Computed values

Compound	System	Functional	Remark	Binding energy (positive if bound) relative to 2 separate atoms of interstitial F 0.3 Å into the monolayer MoS2 (Fermi level at the CBM of monolayer MoS2) [eV]
S vacancy decorated with 2 F atoms in the interfacial region of amorphous HfO₂ on monolayer MoS₂	located in the single layer of MoS₂, 1.5 Å off interface #1	r²SCAN+rVV10	one site in one model; a nearby site is lower; a lower state of another sort isn't counted; a broken-symmetry spin state; not checked against measurements	-0.92